the gas-phase dissociative ionization e⁻ + BiPh → Bi⁺ + Ph + 2 e⁻ was studied in PBE0-D3(BJ)//ωB97X-D3(BJ) (remark: not checked against measurements; an atom's spin-orbit lowering may be too small), where its thermochemical threshold energy at 0 K equals 9.65 eV.
Within HSE06 on r2SCAN geometries, an O atom (bonded to 2 Ga and 1 Zn at 1.83 to 1.94 Å) (the lower in coupling of 2 such) in amorphous In-Ga-Zn oxide (In:Ga:Zn = 3:1:2) (defect-free, quenched sample 4) (remark: such values missed their lab check; a learned potential made the glass) is found to have a quadrupole coupling C_Q of ¹⁷O of 5.06 MHz.